SevenNet-l3i5 (machine-learned potential) predicts that the (100) surface of NbPd4 (I4/m) (9.4 Å film) has a surface energy of 1.85 J/m².

r2SCAN meta-GGA gives a (110)-oriented SrLa4Se5 surface (I4/mmm) (t_film = 6.0 Å) a surface energy of 0.51 J/m².

HSE06 hybrid DFT gives the (10-10) surface of Sc2Mn3Ge (P63/mmc) (4.2 Å film) (remark: doubtful: it includes the strain energy of another functional's geometry) a surface energy of 0.31 J/m².

HSE06 hybrid DFT predicts that a (010)-oriented K2AuAgO4 surface (Amm2) (t_film = 8.6 Å) has a surface energy of 0.19 J/m².

r²SCAN+rVV10 predicts that the (10-10) surface of ZrNi2Si (P63/mmc) (6.8 Å film) has a surface energy of 3.00 J/m².

r2SCAN meta-GGA gives a (110)-oriented Co2Ni2GeSi3 surface (Fmm2) (t_film = 8.8 Å) (remark: doubtful: it includes the strain energy of another functional's geometry) a surface energy of 1.24 J/m².

HSE06 hybrid DFT predicts that the (101) surface of Ru2CoCuAl2 (P4/mmm) (8.3 Å film) (remark: doubtful: it includes the strain energy of another functional's geometry) has a surface energy of 2.42 J/m².

r2SCAN meta-GGA predicts that the (010) surface of Cu3Nb2O8 (P-1) (14.4 Å film) (remark: not the ground state) has a surface energy of 2.37 J/m².

GGA-PBEsol gives the (010) surface of In2Ga3N3As2 (Cm) (5.4 Å film) a surface energy of 0.79 J/m².

BEEF-vdW predicts that a (001)-oriented La3PAs2 surface (Immm) (t_film = 19.3 Å) has a surface energy of 1.13 J/m².

HSE06 hybrid DFT gives the (11-20) surface of CaYS2 (P63/mmc) (9.7 Å film) (remark: doubtful: it includes the strain energy of another functional's geometry) a surface energy of 0.99 J/m².

GGA-PBEsol gives a (10-10)-oriented NiAs-type niobium(II) sulfide surface (t_film = 16.9 Å) a surface energy of 1.10 J/m².